Computed values

Hf2Zr2S5Te3 (space group Pm), sheet, 3 layers by rev-vdW-DF2 => electronic density of states near the Fermi level (within about 0.2 eV) 0.116 states/eV per atom
Nb2B3 (space group Cmcm), Zr dopant on a Nb site (Zr_Nb) (7-fold site), 12.5% Zr by r²SCAN+SOC => electronic density of states near the Fermi level (within about 0.4 eV) 0.271 states/eV per atom
NiLaO3 (space group R-3c) by LDA => electronic density of states near the Fermi level (within about 0.4 eV) 0.490 states/eV per atom
SnZnRhIr (space group F-43m) by MACE-MPA-0 (machine-learned potential) => lowest optical phonon frequency at Γ (imaginary shown as negative) 137.7 cm-1
GaZnRu2Sc4 (space group R-3m), Sn dopant on a Zn site (Sn_Zn), 1 in 4 by r2SCAN => electronic density of states near the Fermi level (within about 0.4 eV) 0.499 states/eV per atom
BiGaPt2Zr2 (space group I-42d) by PET-OMat-S (machine-learned potential) => cell volume per atom 21.7 Å3/atom
Ir9Ta2Zr (space group P4/mmm) by r²SCAN+SOC => electronic density of states near the Fermi level (within about 0.4 eV) 0.457 states/eV per atom
AlFeMnMoV (space group R3m), neutral Mn vacancy (Vac_Mn), 35-atom cell, from the pure elements by LDA (remark: doubtful: it includes the strain energy of another functional's geometry) => formation energy 2.33 eV
inverse perovskite rubidium auride oxide, Se dopant on an O site (Se_O), 1 in 7 by optB88-vdW (remark: doubtful: it includes the strain energy of another functional's geometry) => substitution energy 1.12 eV
(100) ULi3O4 surface (space group I4/mmm), 8.9 Å film by PBEsol+U => largest on-site spin moment 0.830 μ_B
Sc2SiSe (space group Cmcm), (001) surface, 5.6 Å film by r2SCAN => electronic density of states near the Fermi level (within about 0.2 eV) 0.678 states/eV per atom
CaPt5Sb (space group P-1), In substituting for Sb, 1 in 6 by PBEsol => mean dopant-site bond length (CN = 4) 2.672 Å, volume change per atom 0.079 %
Al6GaSb7 (space group R3m), neutral Sb vacancy (V_Sb) (site 2 of 7), 42-atom cell by HSE06 (remark: doubtful) => M_tot per cell 0.500 μ_B, largest on-site spin moment 0.042 μ_B
aluminum antimonate (AlSbO4) (space group C2/m) by optB88-vdW => cell volume per atom 12.5 Å3/atom
(010) NiMo2W3 surface (space group Amm2), 4.8 Å film by HISS => work function Φ 4.17 eV
Ca6Sn2NS (space group Fm-3m), Na substituting for Ca, 1 in 18 by PBEsol => substitution energy 1.59 eV